hydrogen-passivated Ge(100)-2×1 surface with one hydrogen atom on each dimer atom, etch step (*Ge)2(*GeH)GeBr + Br2(g) → (*Ge)2GeBr2 + *GeHBr (Br2 breaking the Ge-Ge dimer bond), 1.28 nm² cell; HSE06-D3(BJ)//r2SCAN+rVV10 (remark: its k-points omit Γ, so the gap may be too wide); calculated band gap of the thin slab before the reaction step, including surface states: 1.75 eV; E_HOMO (slab, before reaction, vs. vacuum): -5.41 eV; energy of the lowest unoccupied state of the initial slab, referenced to vacuum: -3.66 eV; calculated band gap Eg of the thin slab after reaction (surface states included, any gas-phase product removed): 1.84 eV; vacuum-aligned highest occupied level of the product slab, free of gaseous products: -5.63 eV; position of the slab's lowest empty electronic level after the step and loss of any gaseous product (vacuum level set to zero): -3.79 eV
α-cristobalite SiO2(101) with 4.9 single silanols per nm², reaction O-Si(SiCl3)Cl2* + H2O + NH3 → O-Si(SiCl3)Cl(OH)* + NH3·HCl (co-reactant's ligand exchange; following O-H* + Si2Cl6 → O-Si(SiCl3)Cl2* + HCl; the grafted Si is bonded to one O of the surface; SiCl3 = trichlorosilyl), 1.63 nm² cell; r2SCAN+rVV10; calculated thin-slab band gap including surface states before the reaction: 6.02 eV; calculated electronic gap of the thin slab model with its surface states in the TS structure: 5.51 eV
non-crystalline Si3N4 with areal densities of 4.3 fluorine atoms/nm² and 4.3 NH groups/nm², etch step (*N)3SiF + CF4(g) → (*N)2SiF2 + *N(CF3) (CF4 breaking the Si-N back bond), at the Si that starts bonded to F at 1.58, N at 1.73, N at 1.77 and N at 1.80 Å, whose 1.73 Å bond breaks, 1.16 nm² cell; HSE06-D3(BJ)//r2SCAN+rVV10 (remark: its edge-sharing tetrahedra may be unusually reactive; one patch of a glass that a learned potential made; one site of one small amorphous model; the surface is metastable, as it has a lower form); calculated bandgap of the thin slab with surface states in the adsorbed-product configuration: 4.86 eV